{"compound": "Au2Be3", "space_group": "P-4c2", "method": "a learned potential, on a structure that the potential relaxed and DFT didn't", "equilibrium volume V0 from ML force field relaxation only (no DFT relaxation) [A^3/atom]": 12.54, "MLIP formation energy (MLIP-relaxed structure, no DFT relaxation) [eV/atom]": 0.016, "ML-potential decomposition energy (negative if stable, structure relaxed by the potential and not by DFT) [meV atom⁻¹]": 155}
{"compound": "hafnia", "space_group": "Pbca", "lab value": "HfO2 (phase not stated): band gap = 5.8 eV", "method": "DFT-r2SCAN", "computed energy gap [eV]": 4.9}